First-principles data

compound	space group	case	theory	remark	result
AuAgCl6	P312	+1.12% shear strain between [0001] and [1-100]	hybrid DFT (HSE06)	-	calculated electronic band gap 0.81 eV
Ge4SnSSe4	R3m, no. 160	uniaxial strain ε = +1.5% along [1-100]	DFT (r2SCAN)	-	unit-cell parameter c 53.55 Å; ρ_calc 5.197 g/cm3; average nearest-neighbor distance 2.637 Å; shortest Se–neighbor distance in the first coordination shell 2.626 Å; longest center-to-vertex distance in the Se coordination polyhedron 3.176 Å; average lateral strain -0.718 %
Ba2CdGa2O6	C2/m, no. 12	-	DFT (r2SCAN)	doubtful	mh* (harmonic average over directions) 1.305 m_e
InGaBSb3	Imm2, no. 44	-	PET-MAD-S 1.6 (machine-learned potential)	-	compression modulus 58 GPa
Rh2Co3Ni	C2/m, no. 12	-	hybrid DFT (HSE06)	-	calculated electronic band gap 0.00 eV
ZrTiZn4	F-43m, no. 216	(001) in-plane biaxial strain of +2.25%	BLYP	-	DOS within ~0.2 eV of EF 0.723 states/eV per atom; spin polarization P close to the Fermi level -24.30 %; maximum site-projected spin moment 1.236 μ_B
ZrRu2N3	P4/mmm, no. 123	-	DFT-PBEsol	-	atomic volume 10.4 Å³ per atom
BaMn2Sn2	I4/mmm	-	DFT-PBEsol	-	net magnetization 0.00 μ_B/atom
TiPdZnIn	F-43m	-	DFT (r2SCAN)	-	atomic volume 16.4 Å³ per atom
RuSF	P3m1, no. 156	-	r2SCAN+rVV10	without LO-TO splitting	highest-frequency Γ mode without LO–TO splitting 413 1/cm
CaCd2As2	P-3m1, no. 164	-	HSEsol	-	calculated electronic band gap 0.89 eV
AuSiAs	R3m, no. 160	+3% strain along the [11-20] axis, no transverse cell relaxation	DFT (r2SCAN)	-	εs 11.5